Calculated properties

Task: estimate the r²SCAN+rVV10 result for the reaction OH* + H2O2 → OOH* + H2O (surface group's replacement) on α-Al2O3(0001) hydroxylated to 15.3 bridging OH/nm² (1.37 nm² cell) (remark: not checked against measurements).
Answer: reactant E_ad (negative for exothermic adsorption) -0.82 eV and overall reaction energy at the most favourable site found (isolated reactants → isolated products) -0.36 eV

Task: estimate the ωB97M-V//r²SCAN+rVV10 result for the ligand transfer F* + CH3COOH → CH3COO* + HF, which hands CH3COO to a top Si atom (originally bonded to 3 O and 1 F) on α-cristobalite SiO2(101) with 4.9 F per nm² (1.63 nm² cell) (remark: r2SCAN+rVV10 missed its lab check on barriers).
Answer: forward activation barrier starting from the adsorbed reactant 1.04 eV, energy of the TS referenced to the separated reactants 0.50 eV, reverse barrier from the adsorbed products 0.57 eV and overall barrier including desorption (largest rise from any state to a later one) 1.04 eV

Task: estimate the ωB97M-V//ωB97X-D3(BJ) result for the gas-phase dissociation Fe(cod)⁺ → Fe⁺ + cod (cod: 1,5-cyclooctadiene) (remark: not checked against measurements; a ground state's spin is unsure).
Answer: dissociation energy (T = 0 K) 3.59 eV

Task: estimate the r²SCAN result for an O atom (bonded to 3 Ga; 3.18 Å from the defect) at an O vacancy (charge +2; the missing O was bonded to 3 Ga; nearest metals Ga at 2.1 Å, Ga at 2.4 Å, Ga at 3.0 Å, Ga at 3.1 Å and Ga at 3.6 Å) in In-Ga-O in the amorphous phase (In:Ga at. ratio 1:5) (remark: not checked against measurements; a learned potential made the glass; includes a lasting rearrangement of the glass; without the cell's charged background, about 0.2 eV higher per unit of positive charge; with the core hole its sign may differ).
Answer: initial-state O 1s core-level binding energy shift relative to the O average in the defect-free film -0.55 eV and initial-state contribution to the O 1s binding energy shift, referenced to the same atom with no defect present -0.48 eV

Task: estimate the PBEsol ΔSCF on r²SCAN+rVV10 geometries result for an O atom (in C5MoO5; bonded to C; one of 2 alike) of the adsorbed product of the step Mo(CO)6 → Mo(CO)5* + CO* on clean (110) surface of tantalum (coverage 0.81 per nm²) (remark: its lab check passed, but had no case like this; the product may have lower forms; a charge-transfer final state, so the main line may lie higher).
Answer: binding energy of the O 1s photoemission line (zero at the Fermi level, calibrated using one measured line) 532.33 eV

Q: What does B3LYP-D4/C-PCM give for the third transition state in the aqueous cleavage of the Si-Sb bond of SiH2(OH)-SbH2 (a cluster model of antimony-doped silicon) by water (helped by NH3) (3 further explicit waters, etchant at 1 mol/L, associative path; at this point: H transfer)?
A: The Si–Sb(leaving group) distance is 4.325 Å and the magnitude of the imaginary vibrational frequency is 1262 cm^-1.

Task: estimate the HSE06 + transition-state theory with r²SCAN prefactors result for an H interstitial in amorphous In-Ga-Sn-Zn-O with atomic ratio In:Ga:Sn:Zn = 2:1:1:2 (mean over sites) (remark: a learned potential made the glass; not checked against measurements; in r2SCAN it would probably ionise first at some sites).
Answer: log10 of the hop rate (s⁻¹) for the lowest-barrier H jump between metal atoms, charge state -1, 100 °C 0.5, log10 of the hop rate (s⁻¹) for the lowest-barrier H jump between metal atoms, charge state -1, 250 °C 4.1 and log10 of the hop rate (s⁻¹) for the lowest-barrier H jump between metal atoms, charge state -1, 400 °C 6.2

Task: estimate the r²SCAN result for an In atom (bonded to 6 O at 2.10 to 2.56 Å) in amorphous In-Ga oxide (In:Ga = 2:1) (defect-free, quenched sample 3) (remark: such values missed their lab check, which had only other elements; a learned potential made the glass).
Answer: quadrupole coupling constant C_Q of ¹¹⁵In 92 MHz and quadrupolar asymmetry parameter η_Q 0.74

Task: estimate the r²SCAN on HSE06 geometries result for the H(i)–F(O) center in zircon (ZrSiO4) (charge -1, spin 1/2, about C1 symmetry, nucleus: F with 1 Si at 1.96 Å, 1 H at 2.03 Å and 2 Zr at 2.25 to 2.30 Å, part of the defect, 2.3 Å from the atom with the most spin) (remark: in a test radical the isotropic part was over 25% off the all-electron value).
Answer: isotropic ¹⁹F hyperfine coupling constant 18.4 MHz and anisotropic ¹⁹F hyperfine constant b (A∥ = a + 2b) 15.1 MHz

Task: estimate the LC-ωPBE-D3(BJ)/SMD//B3LYP-D4 result for Si–O bond cleavage in Si(OH)F2-OH by F⁻ in aqueous solution (3 further explicit waters, etchant at 1 mol/L, associative path) (remark: this method missed its lab check; the change with temperature is unreliable).
Answer: log10 of the Eyring rate constant per bond (s⁻¹) at 80 °C and 1 M etchant 0.2

Q: What does r²SCAN on HSE06 geometries give for the Ag(i) defect in 4H-SiC (4H polytype, charge 0, spin 1/2, about Cs symmetry, nucleus: Si with 4 C at 1.87 to 1.90 Å and 1 Si at 2.55 Å, 2.55 Å from the atom with the most spin, mean of 2 alike) (remark: this charge is never the stable one; the isotropic part lacks core polarization)?
A: The ²⁹Si isotropic hf coupling (A_xx + A_yy + A_zz)/3 is -26.9 MHz and the silicon-29 dipolar hyperfine coupling constant (A∥ − A_iso)/2 is -0.23 MHz.

Q: What does HISS give for a Si dangling bond (backed by two Si and one Ge, a centre of the Pb family) near the interface of SiO2 on strained Si0.5Ge0.5(001), lattice-matched in-plane to Si (0.9 Å into the Si0.5Ge0.5 from interface 1, total charge 0, reaction: Si• + HF → Si-F + H) (remark: one path at one site in one model; the released atom ends up bonded, not free; an end point may not be fully relaxed; more than one step, with one saddle converged; not checked against measurements)?
A: The transition-state energy relative to the isolated neutral dangling bond and gas-phase HF is 1.36 eV.

Task: estimate the optB88-vdW//rev-vdW-DF2 result for the elementary step CH3CH2OH* ⟶ CH3CHOH* + H* on a Ru(0001) surface precovered with 2,4-dimethylpentadienyl (C7H11) at 1.3 nm⁻² (1.59 nm² cell, dmpd: 2,4-dimethylpentadienyl) (remark: the same calculation in rev-vdW-DF2 missed its lab check on clean surfaces' barriers; the clean surface's cell may differ in width).
Answer: E_TS(covered) − E_TS(clean), both relative to the gas phase 0.16 eV

Q: What does HSE06 give for the Au(Hf) defect in HfZrO4 in Pc, #7 (net spin 1 μB at charge 0 and 0 μB at charge -1)?
A: The configuration-coordinate difference ΔQ between the q = 0 and q = -1 equilibrium geometries is 3.21 amu^½ Å and the maximum atomic displacement between charge states 0 and -1 is 0.41 Å.

Task: estimate the r²SCAN ΔSCF result for an O atom (bonded to 2 Hf at 2.02 to 2.15 Å and 1 Zr at 2.03 Å; 3.1 Å from the defect's centre; 4.2 Å into the orthorhombic Hf0.5Zr0.5O2 from the electrode's outer plane that the polarization points away from) at Si on Zr's site (3.2 Å into the orthorhombic Hf0.5Zr0.5O2 from the electrode's outer plane that the polarization points away from) in a stack of TiN(111)/orthorhombic Hf0.5Zr0.5O2/TiN(111) stack with 5.6 additional O atoms per nm² (remark: atoms' shifts narrowly missed their lab check; one small model of the interface; the oxide has a head-to-head domain wall; the shift's zero is unsure by a few tenths of an eV).
Answer: O 1s core-level binding energy shift, referenced to the mean line 3 to 5.5 Å from the metal in orthorhombic Hf0.5Zr0.5O2 without the defect -0.63 eV

Q: What does r²SCAN give for interstitial oxygen near the Si4O5N2/Si(001) heterointerface (0.1 Å into the amorphous Si4O5N2 from interface 1, bonded to 2 Si at charge 0, bonded to 2 Si at charge -2, Fermi level at the VBM of Si, against O2 molecules) (remark: one site in one model; its rebonding leaves an atom further out short of a bond; not checked against measurements)?
A: The E_f (q = -1) is -0.55 eV and the E_f (q = -2) is -0.06 eV.

Task: estimate the r²SCAN result for interstitial H at the Te core of the 30° Shockley partial in ZnTe in F-43m, #216 (Burgers vector 1/6⟨112⟩, line along ⟨110⟩, glide plane (111), lowest core structure found, one defect per 17.3 Å of line).
Answer: d_NN(H) at the dislocation core, q = +1 1.69 Å, Löwdin charge on H at the dislocation core in charge state +1 0.00 e, distance from the dislocation core center to the most stable site, q = +1 1.9 Å and percentage excess in Voronoi volume, in the pristine core, at its preferred site in charge state +1 0.7 %

Task: estimate the r²SCAN molecular dynamics result for a recoiling N atom in GaN in P63mc (wurtzite structure, bonded to 4 Ga, 192-atom cell at 0 K, kicked about 3° off the line of one of its bonds, away from that neighbour, 68° from pointing at a bonded neighbour, 107° from the c axis, on a line that passes 1.4 Å from the N atom 4.3 Å ahead, one trajectory after a recoil of 17.2 eV).
Answer: primary knock-on atom (PKA) kinetic energy E_k at a simulation time of 26.07 fs 3.53 eV, primary knock-on atom (PKA) kinetic energy E_k at a simulation time of 39.26 fs 2.07 eV, primary knock-on atom (PKA) kinetic energy E_k at a simulation time of 58.87 fs 0.78 eV, primary knock-on atom (PKA) kinetic energy E_k at a simulation time of 86.38 fs 0.40 eV, primary knock-on atom (PKA) kinetic energy E_k at a simulation time of 132.28 fs 0.48 eV and primary knock-on atom (PKA) kinetic energy E_k at a simulation time of 196.45 fs 0.71 eV

Task: estimate the r²SCAN result for substitutional Cu on Al sites at the θ-CuAl2 (112)[1-10] symmetric tilt boundary (1.21 solute atoms per nm²) (remark: not checked against measurements; may include another fault beside the boundary; a lower structure may exist).
Answer: E_seg at the most stable site vs. the same site type in bulk CuAl2 (negative if bound) -0.73 eV

Task: estimate the HSE06 on r²SCAN geometries result for the P-4m2 phase of GaAlAs2 in which silicon substitutes for 6.25% of the arsenic atoms (1.4×10²¹ dopants per cm³) (ordered alloy, periodic array of neutral dopants, at the undoped r2SCAN lattice, no spin-orbit coupling) (remark: not checked against measurements).
Answer: Fermi velocity relative to that of the undoped band, corrected for supercell zone folding 1.03, unfolded spectral weight at the Fermi level 75 %, Si character of the band at the Fermi surface 11 % and contribution of the replaced host atom to the band at the Fermi surface before doping 4.8 %

Task: estimate the HSE06 on r²SCAN geometries result for an O atom (bonded to 1 In, 1 Ga and 1 Zn at 1.82 to 2.08 Å) in In-Ga-Zn oxide (amorphous, 2:3:1 metal atomic ratio) (defect-free, quenched sample 3) (remark: such values missed their lab check; a learned potential made the glass).
Answer: NQCC C_Q for ¹⁷O 4.65 MHz

Task: estimate the HSE06 on r²SCAN geometries result for an O atom (bonded to 1 In, 1 Ga and 1 Zn; 2.41 Å from the defect) at an O vacancy with one H 2.2 Å away (charge -1; as H on metal; the missing O was bonded to 4 In; the metals nearest to the vacant site are In at 1.8 Å, In at 2.0 Å, In at 2.4 Å, In at 2.6 Å and In at 3.7 Å) in In-Ga-Zn oxide (amorphous, 3:1:1 metal atomic ratio) (remark: such values missed their lab check; a learned potential made the glass; it may ionize in a larger cell; metals trap two of the electrons, and in HSE06 such forms are almost never as stable as charge +1; the sign means little, as η is near 1).
Answer: NQCC C_Q for ¹⁷O -5.18 MHz

Task: estimate the HSE06 on r²SCAN geometries result for an O atom (neighbours In at 2.05 Å (which has 6 O), In at 2.19 Å (5 O), In at 2.21 Å (6 O); 3.93 Å from the defect) at an O vacancy holding one H (charge -1; as H on metal; the missing O was bonded to 1 In and 2 Ga; nearest metals Ga at 1.7 Å, Ga at 1.9 Å, In at 2.2 Å, In at 3.2 Å and Ga at 3.5 Å) in In-Ga-O in the amorphous phase (In:Ga at. ratio 1:2) (remark: such values missed their lab check; a learned potential made the glass; the structure isn't a minimum in HSE06; metals trap two of the electrons, and in HSE06 such forms are almost never as stable as charge +1).
Answer: NQCC C_Q for ¹⁷O 6.31 MHz and quadrupolar asymmetry parameter η_Q 0.38

Q: What does LAK on r²SCAN geometries give for a Zn atom (bonded to 4 O; to 5 O without the defect; 3.95 Å from the defect) at an O vacancy holding one H (charge -1; as H on metal; the missing O was bonded to 2 In and 2 Zn; nearest metals Zn at 1.9 Å, In at 2.1 Å, Zn at 2.4 Å, In at 2.5 Å and Zn at 2.9 Å) in In-Zn-O in the amorphous phase (In:Zn at. ratio 1:2) (remark: such values missed their lab check; a learned potential made the glass; it may ionize in a larger cell; metals trap two of the electrons, and in HSE06 such forms are almost never as stable as charge +1; includes a lasting rearrangement of the glass)?
A: The ⁶⁷Zn quadrupolar coupling constant C_Q is 22.3 MHz.

Q: What does rev-vdW-DF2 give for the reaction TiCpCl3* → TiCl3* + (Cp)* on Si-terminated C54-TiSi2(111) precovered with 7.3 CH3 per nm² (1.36 nm² cell) (remark: this method missed its lab check on clean surfaces' barriers; the surface itself rearranges; the layer rearranges into a lower form than its reference; counts from the reactant's rearranged layer; the top may be too high, as its layer is in a higher form than the reactant's; may include a further rebuilding of the surface; only an estimate, as no saddle converged)?
A: The intrinsic activation energy of the surface step, from the adsorbed reactant is 3.09 eV.

Task: estimate the PBEsol ΔSCF on r²SCAN+rVV10 geometries result for a C atom (in C4H10AlO; bonded to 3 H and C; one of 2 alike) of the adsorbed product of the step AlMe2(OiPr) → AlMe(OiPr)* + Me* on clean (111) surface of iridium (coverage 0.98 per nm²) (remark: not checked against measurements; the product may have lower forms).
Answer: core-level C 1s binding-energy shift (relative to C bonded to 3 H and C in gaseous AlMe2(OiPr), after adding the adsorbate-free surface's work function) -0.53 eV

Task: estimate the PBEsol ΔSCF on r²SCAN+rVV10 geometries result for an O atom (in C2H7GaNO; bonded to H and Ga) of the adsorbed product of the step O-Ga(NMe2)2* + H2O → O-Ga(NMe2)(OH)* + HNMe2 (earlier: Ga(NMe2)3 monomer binds at O-H and loses NMe2 as HNMe2) on hydroxylated w-ZnO(0001) with a bridging OH coverage of 5.6 nm⁻² (coverage 0.92 per nm²) (remark: its lab check passed, but had no case like this; the slab has an unscreened polarization field; the slab's own field lowers the top's lines by roughly 0.2 eV against the substrate's; the product may have lower forms).
Answer: O 1s core-level binding energy (CLBE, from the surface's pre-adsorption vacuum level, aligned to one measured peak) 534.45 eV and O 1s CLS relative to the substrate component 0.92 eV

Task: estimate the HSE06 on r²SCAN+rVV10 geometries result for wurtzite GaN co-doped with Sr (12.5% of cation sites) and Sn (12.5% of cation sites) (stress-free, one quasi-random Ga36Sr6Sn6N48 cell, uniform polarization reversal through the layered hexagonal structure).
Answer: calculated E_g (at the transition state) 1.49 eV

Q: What does r²SCAN+rVV10//rev-vdW-DF2 give for Rh(cyclo[C(CHCH3)CHCHCHCH])(chd) adsorbed on Rh(100) (chd: 1,3-cyclohexadiene) (remark: the same calculation in rev-vdW-DF2 missed its lab check; a bond is so stretched that an adsorbate may be little more than its pieces; an adsorbate's ring lies on the surface, and has nearly left its metal)?
A: The formation energy E_f with respect to solid rhodium and gaseous CH4 and H2 is 10.12 eV.

Task: estimate the ωB97M-V/SMD//B3LYP-D4 result for the aqueous cleavage of the Si-Si bond of SiH2-Si on an edge of a ten-atom silicon cage capped with H, as on a (100) face (a cluster model of silicon), by OH⁻ with N(CH3)4⁺ (3 further explicit waters, etchant at 1 mol/L, its parts already together, associative path) (remark: this method missed its lab check; no saddle was found, so a constrained structure stands in for it).
Answer: Gibbs free energy of TS2 (Si–Si bond cleavage) relative to the separated reactants at 25 °C 23.2 kJ/mol

Task: estimate the HSE06 on r²SCAN geometries result for an excess Ir atom in non-crystalline Sc2O3 (charge -1, Fermi level at mid-gap, mean over cells' lowest sites) (remark: not checked against measurements; a learned potential made the glass).
Answer: solution energy relative to a free Ir atom -2.31 eV

Q: What does rev-vdW-DF2 give for the band of the Mo-Cl stretch of Cl bonded to Mo (mixed with the skeletal bend at Mo bonded to Cl, two O and S; one mode per cell) at the reacting site after the step S-H* + MoO2Cl2 → S-MoO2Cl* + HCl on cubic (zinc-blende) ZnS(110) with H2S adsorbed two-thirds molecularly and one-third dissociatively as SH and H, at one molecule per surface Zn site (1.2 nm² cell) (remark: not checked against measurements; the product may have lower forms)?
A: The infrared band strength per cell for out-of-plane polarisation is 1.6 km/mol.